Simulation summary

| crystal | system | method | remark | (+2/+1) charge transition level above the VBM of amorphous In₂O₃ [eV] |
|---|---|---|---|---|
| V_In–3H complex near the interface of a-HfO₂ on a-In₂O₃ | 3.0 Å deep in a-In₂O₃, measured from interface 1 | r2SCAN | one site in one model; one charge is only metastable; the glass itself may hold the carrier; the same calculation in HSE06 missed its lab check | 1.15 |